Computed values

Sr5P3F (P63/mcm) / r²SCAN+rVV10 / conduction-band density-of-states effective mass: 1.8 m₀ / effective density of states at the conduction band edge at 300 K: 6.1e+19 cm^-3 / CB1–CB2 separation: 0.00 eV / mh: 0.25 m₀ / valence-band density-of-states effective mass: 0.27 m₀ / effective DOS Nv (T = 300 K): 3.6e+18 cm^-3